Computed values

## bismuth selenide iodide (#62), +1.6% uniaxial deformation along [010], cell otherwise fixed
PBE+D3(BJ) results
m_e*: 0.27 m_e